Simulation summary

According to r2SCAN+rVV10//rev-vdW-DF2, dissociation of adsorbed Ru(CH2C(CH)CH2) into Ru* and CH2C(CH)CH2* on Ru(0001) (remark: this method puts whole depositions too far uphill) has a reaction energy (each species adsorbed separately) of 0.29 eV.
According to HSE06 hybrid DFT, a C–C defect pair (C_O–C_Si) in α-quartz silicon dioxide (charge -1, spin 1/2, about C1 symmetry, nucleus: C with 1 C at 1.50 Å and 2 Si at 1.85 to 2.08 Å, part of the defect and with the most spin) (remark: this charge is never the stable one) has a principal ¹³C hyperfine value (smallest in size) of 27.3 MHz, a principal ¹³C hyperfine value (middle in size) of 28.8 MHz, a principal ¹³C hyperfine value (largest in size) of 243 MHz and a core-polarization part of the isotropic ¹³C hyperfine coupling of -82.6 MHz.
At the HSE06 ΔSCF on r2SCAN+rVV10 geometries level, a P atom (bonded to 3 O and C) of intact adsorbed BuPO3H2 on hydroxylated monoclinic HfO2(-111), with 2.3 terminal OH and 2.3 bridging OH per nm² (coverage 0.76 per nm²) (remark: its lab check passed, but had no case like this; at best metastable, as a reacted form is lower) shows a core-level P 2p3/2 binding energy (from the vacuum level of the adsorbate-free surface, calibrated to one measured line) of 138.65 eV.
According to RPBE//r2SCAN+rVV10, an inhibitor layer of (dimethylamino)trimethylsilane (bound by SiMe3(NMe2) → SiC5H14N* + ½ H2) on Cu(100) (clean surface) (1.01 nm² supercell) (remark: r2SCAN+rVV10 missed its lab check on layers' densities and losses; the full layer is unfavourable at 200 °C and 100 Pa) has a saturation coverage (until sites run out or further molecules gain over 0.5 eV less than the first) of 2.0 molecules per nm².
At the transition-state theory on ωB97M-V//r2SCAN+rVV10 level, the reaction NH2N(CH3)2(g) → NH2* + N(CH3)2* (dissociative adsorption; NH2 goes to the N atom and N(CH3)2 to the Ga atom) at two top atoms that surface each other across a trough (bare Ga and bare N) on clean (10-10) surface of GaN (1.32 nm² surface cell) (remark: r2SCAN+rVV10 missed its lab check on barriers) shows a log10 of the rate of crossing the barrier in s⁻¹ (from the gas at 1 Torr, per free site, 700 °C) of -3.0, a log10 of the rate of crossing the barrier in s⁻¹ (from the gas at 1 Torr, per free site, 900 °C) of -2.1, a log10 of the rate of crossing the barrier in s⁻¹ (from the gas at 1 Torr, per free site, 1100 °C) of -1.5, a log10 of the rate constant of crossing the barrier in s⁻¹ (from the adsorbed state, 700 °C) of -1.1, a log10 of the rate constant of crossing the barrier in s⁻¹ (from the adsorbed state, 900 °C) of 1.7 and a log10 of the rate constant of crossing the barrier in s⁻¹ (from the adsorbed state, 1100 °C) of 3.6.
According to r2SCAN+rVV10, wurtzite AlN with B replacing Al at the 180° domain wall on (21-30) (charge state 0, one defect per 82 Å² of an IDB* kinked every 2½ cells, wall step displacing the kinks, +2% biaxial strain perpendicular to the polarization) (remark: not checked against measurements) has a barrier for the wall to step through the defect (easier direction) of 0.620 eV, a barrier for the wall to step through the defect (harder direction) of 0.624 eV, a highest overall climb for the wall to pass the defect (easier direction) of 0.980 eV, a highest overall climb for the wall to pass the defect (harder direction) of 0.980 eV and a barrier for the same area of wall without the defect of 0.835 eV.
At the ωB97M-V//ωB97X-D3(BJ) level, the gas-phase dissociation SiF(NMe2) → SiF + NMe2 (remark: not checked against measurements) shows a bond dissociation energy at 0 K of 4.21 eV.
At the r2SCAN ΔSCF on r2SCAN+rVV10 geometries level, a surface Zn atom (bonded to 3 O, and to 2 F of the adsorbate; 3.1 Å below the adsorbate-free surface's top heavy atom) beside reacted F2 (split into F (on Ga and Zn) and F (on Zn)) on bare amorphous InGaZnO4 substrate (surface coverage 0.86 nm⁻²) (remark: its lab check passed, but had no case like this; one small patch, and a learned potential made the glass; its calibration, in a metal, may not carry over; other products may be lower) shows a core-level Zn 2p3/2 binding energy (from the vacuum level of the adsorbate-free surface, calibrated to one measured line) of 1027.61 eV.
At the RPBE//PBE0-D3(BJ) level, the gas-phase reaction Al(N(CH3)2)2(hfac) → Al(N(CH3)2)2 + hfac (hfac: hexafluoroacetylacetonate) (remark: not checked against measurements) shows a reaction enthalpy at 298 K of 486.9 kJ/mol.
At the ωB97M-V/C-PCM//B3LYP-D4 level, the aqueous cleavage of the Si-Sn bond of SiF3-SnH3 (a cluster model of SiGeSn) by HF (3 further explicit waters, etchant at 1 mol/L, associative path) (remark: this method missed its lab check; the change with temperature is unreliable) shows a log10 of the Eyring rate per bond in s⁻¹ (80 °C, 1 mol/L of etchant) of 1.5.
According to ωB97M-V//ωB97X-D3(BJ), the gas-phase dissociation CuCp(CNMe)⁻ → Cu(CNMe) + Cp⁻ (CNMe: methyl isocyanide) (remark: not checked against measurements; the ion is at best metastable; a dipole-bound anion wouldn't show in this basis) has a dissociation energy at 0 K of 1.89 eV.
According to harmonic transition-state theory on r2SCAN+rVV10//rev-vdW-DF2, the reaction CH2ICH* → CH2CH* + I* on Mo(110) (remark: the same calculation in rev-vdW-DF2 missed its lab check on barriers; no saddle, as the path falls straight to the products; a reactant or product has no intact minimum) has a log10 of the backward rate constant in s⁻¹ (300 °C, per site at unit coverages) of -15.2.
According to HSE06 on r2SCAN geometries, an O atom (bonded to 2 In, 1 Ga and 1 Zn; 3.46 Å from the defect) at an O vacancy (charge 0; the missing O was bonded to 2 In and 2 Zn; nearest metals In at 1.7 Å, Zn at 2.1 Å, In at 2.2 Å, Zn at 2.6 Å and Ga at 3.2 Å) in non-crystalline In–Ga–Zn oxide with [In]:[Ga]:[Zn] = 3:1:1 (remark: such values missed their lab check; a learned potential made the glass) has a quadrupole coupling C_Q of ¹⁷O of -2.52 MHz.
According to r2SCAN+rVV10, magnesium-doped ZrO2 in the polar Pca2_1 phase, Mg on 3.12% of cation sites with compensating V_O on 1.56% of O sites ((001)-oriented film at +3% epitaxial strain, biaxial, one Zr31MgO63 special quasirandom structure, uniform switching in which polar layers become spacers and vice versa) has a volume per cation site (at the transition state) of 35.45 Å³ and a computed band gap (at the transition state) of 4.01 eV.
At the ωB97M-V//ωB97X-D3(BJ) level, the gas-phase dissociation Ga(O)Me⁺ → GaO + CH3⁺ (remark: not checked against measurements) shows a dissociation energy at 0 K of 3.46 eV.
According to r2SCAN + spin-orbit coupling + Boltzmann transport with a constant mean free path, filled skutterudite BaOs4Sb12 (structure optimized with r2SCAN) (remark: the same calculation in r2SCAN missed its lab check) has an apparent carrier density from the size of the mean Hall coefficient at 295 K of 1.97 ×10²² cm⁻³ and a Hall mobility at 295 K per nm of mean free path of 0.812 cm²/(V s).
According to ωB97M-V//r2SCAN+rVV10, the ligand transfer F* + SiCl2(CH3)2 → Cl* + SiFCl(CH3)2, which hands Cl to a top Al atom (originally bonded to 4 F and 2 O) on glassy AlOF (1.39 nm² surface cell) (remark: not checked against measurements; one site of one small amorphous model; the starting site has a lower form) has an adsorption energy before reaction (negative if bound) of -0.82 eV, a reaction energy (from the separated reactants to the separated products) of -0.17 eV, a reaction energy (from the separated reactants to the adsorbed products, before desorption) of -1.31 eV and a desorption energy of the gaseous product of 1.14 eV.
According to rev-vdW-DF2, the dissociation step *CHCC → *CH + *C2 on the (110) facet of CoSi2 terminated by both Co and Si (remark: this method missed its lab check) has an activation barrier from the adsorbed reactant of 1.64 eV.
According to RPBE-D3//r2SCAN+rVV10, SrCp2 adsorbed on hydroxylated α-Al2O3(0001), with 15.3 bridging OH per nm² (non-dissociative adsorption, θ = 0.73 nm⁻²) (remark: not checked against measurements) has an adsorption energy (negative if bound) of -1.72 eV.
According to scalar-relativistic r2SCAN, an isolated neutral Hf–Ir atom pair (lowest electronic state found, positive when Ir carries the partial positive charge) has a dipole moment (1 Å apart) of -3.53 D, a dipole moment (1.1 Å apart) of -3.58 D, a dipole moment (1.2 Å apart) of -3.47 D, a dipole moment (1.3 Å apart) of -1.41 D, a dipole moment (1.4 Å apart) of -1.39 D and a dipole moment (1.5 Å apart) of -1.36 D.
At the r2SCAN+rVV10 on rev-vdW-DF2 geometries level, an ordered monolayer of the amine C6H7N (R-NH2 → RNH2*, R = phenyl) on adsorbate-free Co(0001) surface (molecular coverage 3.17 nm⁻², 1 per periodic cell) (remark: not checked against measurements; uncertain by about 0.2 μB) shows a change in the ferromagnetic slab's spin moment on coating of 0.0 μB per molecule.
At the ωB97M-V//PBE0-D3(BJ) level, gaseous IrF5 shows a ground-state spin multiplicity of 3.
According to transition-state theory on ωB97M-V//r2SCAN+rVV10, the reaction Si-H* + SiH3Cl → Si-Cl* + SiH4 on Si(100)-2×1:H, with a single H on every dimer atom (1.18 nm² periodic slab, gas held at 10 Pa) (remark: not checked against measurements) has a log10 of the rate constant of desorption of the gaseous product in s⁻¹ (250 °C) of 12.8.
At the transition-state theory on r2SCAN+rVV10 level, the reaction O-H* + MoO2Cl2 → O-MoO2Cl* + HCl at a full inhibitor layer of bis(dimethylamino)dimethylsilane (bound by SiMe2(NMe2)2 + H* → SiC4H12N* + C2H7N; 2.0 per nm²), less one molecule per cell, on β-Si3N4(0001) with 6.0 OH and 6.0 NH per nm² (1.50 nm² cell, gas at 10 Pa) (remark: not checked against measurements; the slab has a lower form; with estimated vibrations) shows a Arrhenius activation energy of the reaction from the adsorbed state (400 °C) of 1.03 eV, a log10 of the prefactor of the reaction from the adsorbed state in s⁻¹ (400 °C) of 13.2, a log10 of the rate constant of the reaction from the adsorbed state in s⁻¹ (400 °C) of 5.5, a log10 of the reverse rate constant in s⁻¹ (400 °C) of 7.7, a Arrhenius activation energy of desorption of the gaseous product (400 °C) of 0.52 eV and a log10 of the prefactor of desorption of the gaseous product in s⁻¹ (400 °C) of 14.9.
According to r2SCAN+rVV10, a (111) superlattice of perovskite SrTiO3 and BaZrO3 (3 and 1 cation planes in turn, stress-free, space group R3) (remark: not checked against measurements) has a mean bond length of Zr of 2.073 Å, a shortest bond of Zr of 2.059 Å, an effective coordination number of Zr of 6, a largest displacement of Zr from its ideal site of 0.04 Å and a largest displacement of O from its ideal site of 0.20 Å.
According to PBE0-D3(BJ), the gas-phase reaction Si(SiMe3)(NMe2)3 → Si(NMe2)3 + SiMe3 has a bond dissociation enthalpy at 298 K of 315.5 kJ/mol and a reaction entropy at 298 K and 1 bar of 200 J/(mol K).
At the RPBE//rev-vdW-DF2 level, the elementary step *PtCl2(CO)2 + *SiCl3 → *PtCl(CO)2 + *SiCl4 on the Si-terminated (011) surface of PtSi (b < a < c setting) (remark: a pose with a barely broken bond is lower; further bonds break past the saddle) shows an activation barrier from the separately adsorbed reactants of 0.75 eV.
According to HSE06//r2SCAN+rVV10, fluorinated cubic bixbyite In2O3(111), with 3.4 bridging F per nm², after replacing 1.7 O per nm² by 2 F each (1.78 nm² surface cell) has a shift of the vacuum level from the unmodified surface (against the potential deep in the slab) of 0.25 eV.
According to ωB97M-V//ωB97X-D3(BJ), dissociative electron ionisation of isolated Ta(NH2)5 (products: Ta(NH2)4, NH2⁺, 2 e⁻) (remark: not checked against measurements) has a thermochemical threshold energy at 0 K of 14.65 eV.
According to transition-state theory on optB88-vdW//r2SCAN+rVV10, the reaction MoCl5 → MoCl4* + Cl* at a full inhibitor layer of 1,2-ethanedithiol (bound by ethanedithiol → C2H4* + 2 S* + H2; 2.0 per nm²) on W(110) (clean surface) (1.48 nm² periodic slab, gas held at 10 Pa) (remark: not checked against measurements; from a constrained structure, not a true saddle; the inhibitors move aside, over an unknown barrier; with estimated vibrations) has a log10 of the net rate per site in s⁻¹, ignoring competing reactions (250 °C) of 4.1, a log10 of the net rate per site in s⁻¹, ignoring competing reactions (400 °C) of 3.6 and a log10 of the net rate per site in s⁻¹, ignoring competing reactions (550 °C) of 0.5.
At the HSE06 hybrid DFT level, vacancy–substitutional complex V_S–Sn_Mo in a freestanding 2H-MoS2 sheet (remark: not checked against measurements) shows a binding energy (positive if they attract) (between neutral defects) of 1.19 eV.
According to r2SCAN-D4//ωB97X-D3(BJ), gaseous PhCHO (name: benzaldehyde) (remark: this method's mean absolute error is over its lab check's limit) has a vertical ionization energy of 9.22 eV and an adiabatic electron affinity of 0.61 eV.